First-principles data

Calculations on tetragonal nickel iron fluoride Ni<sub>2</sub>FeF<sub>6</sub> in P4<sub>2</sub>/mnm with r2SCAN+U yield a formation energy of -2.4 eV/atom.
Calculations on Pb2TeO5 in C2/c with DFT (r2SCAN) yield a shear modulus G of 35 GPa and a Young's modulus E of 92 GPa.